First-principles data

Within rev-vdW-DF2, the N-terminated ε-TaN(10-11) surface with one N atom 4.8 Å below it replaced by Mg (remark: this method missed its lab check on pure metals; metastable, as a structure with a displaced host atom lies over 1 eV lower) is found to have a substitution energy of Mg for N, Mg from solid Mg, N returned to gaseous NH3 minus 3/2 H2 of 10.01 eV.
Ir in place of one Si atom 0.3 Å below the Si-terminated C49-TiSi2(021) surface (axes a < c < b) was studied in RPBE on rescaled rev-vdW-DF2 geometries (remark: the same calculation in rev-vdW-DF2 missed its lab check on pure metals; the real surface would probably be partly covered by its own adatoms), where its substitution energy of Ir for Si relative to bulk Ir and bulk Si equals 0.00 eV and its segregation energy relative to the equivalent site 5.1 Å below the surface (negative if this site is favored) equals -0.08 eV.
Within RPBE on rescaled rev-vdW-DF2 geometries, Ir in place of one Si atom 5.1 Å below the Si/Ti-terminated Ti5Si3(0001) surface (remark: the same calculation in rev-vdW-DF2 missed its lab check on pure metals; run without spin, though it may be magnetic) is found to have a substitution energy of Ir for Si relative to bulk Ir and bulk Si of 0.67 eV.
Zr in place of one Ru atom in the top plane of the Ru(10-11) surface was studied in rev-vdW-DF2 (remark: this method missed its lab check on pure metals), where its substitution energy of Zr for Ru relative to bulk Zr and bulk Ru equals -1.88 eV and its segregation energy relative to the equivalent site 4.4 Å below the surface (negative if this site is favored) equals -1.45 eV.